Computed values

B2Ga3Sb5 [Imm2]
functional: DFT-HSE06
calculated band-gap energy: 0.6 eV

NbRhTaTi [F-43m]
functional: DFT-HSE06
calculated band-gap energy: 0.0 eV

Nb3C2 [P-3m1]
functional: DFT (LDA)
calculated band-gap energy: 0.0 eV

LiGaO2 [I-42d]
functional: OFR2
calculated band-gap energy: 3.3 eV
measured: LiGaO2 (orthorhombic, Pna21): band gap 5.6 eV

MgRhTiTl [F-43m]
functional: optB88-vdW
calculated band-gap energy: 0.4 eV

Al7Ir [Cmmm]
functional: HISS
calculated band-gap energy: 0.0 eV

BaBr2I2Sr [Pmn21]
functional: r²SCANh
calculated band-gap energy: 4.6 eV

orthorhombic-II HfO2, (001) in-plane biaxial strain of +1.2%
functional: evGW0@r²SCAN
calculated band-gap energy: 5.0 eV
measured: unstrained HfO2 (monoclinic, P21/c): band gap 5.7 eV

Sc3GaO6 [P-3m1], on the lattice of Sc3InO6
functional: SCAN
calculated band-gap energy: 2.6 eV

HfTiZn4 [F-43m]
functional: PBEsol+DMFT
calculated band-gap energy: 0.0 eV

CdSeTe2Zn2 [P2], -1.2% uniaxial strain parallel to [010]
functional: DFT-PBEsol
remark: doubtful: the gap is so narrow that the bands may be crossed or inverted
calculated band-gap energy: 0.1 eV

CuPd2Zn [P-1]
functional: SG4
calculated band-gap energy: 0.0 eV

LuNbSi [P4/nmm]
functional: PBEsol+DMFT
calculated band-gap energy: 0.0 eV

CGe8Sn3 [P3m1]
functional: DFT-PBEsol
calculated band-gap energy: 0.0 eV

BaCd2Pb3S6 [C2/m]
functional: DFT-PBEsol
calculated band-gap energy: 0.9 eV

diamond-cubic Ge [Fd-3m]
functional: GFN1-xTB (tight binding)
calculated band-gap energy: 0.0 eV